Calculated properties

G0W0@ωB97X-D3(BJ)//ωB97X-D3(BJ) predicts that gaseous MoCl5(thf) (name: pentachloro(tetrahydrofuran)molybdenum) (remark: not checked against measurements) has a BE of occupied level 31 (levels counted from the highest, degeneracies grouped) of 24.4 eV, a BE of occupied level 32 (levels counted from the highest, degeneracies grouped) of 24.5 eV, a BE of occupied level 33 (levels counted from the highest, degeneracies grouped) of 24.7 eV, a BE of occupied level 34 (levels counted from the highest, degeneracies grouped) of 25.4 eV, a BE of occupied level 35 (levels counted from the highest, degeneracies grouped) of 25.6 eV and a BE of occupied level 36 (levels counted from the highest, degeneracies grouped) of 33.1 eV. G0W0@ωB97X-D3(BJ)//ωB97X-D3(BJ) gives gaseous CoCp(CO)(py) (name: carbonyl(cyclopentadienyl)(pyridine)cobalt) (remark: not checked against measurements; a ground state's spin is unsure) a BE of occupied level 31 (levels counted from the highest, degeneracies grouped) of 16.7 eV, a BE of occupied level 32 (levels counted from the highest, degeneracies grouped) of 16.8 eV, a BE of occupied level 33 (levels counted from the highest, degeneracies grouped) of 16.8 eV, a BE of occupied level 34 (levels counted from the highest, degeneracies grouped) of 17.2 eV, a BE of occupied level 35 (levels counted from the highest, degeneracies grouped) of 18.1 eV and a BE of occupied level 36 (levels counted from the highest, degeneracies grouped) of 18.5 eV.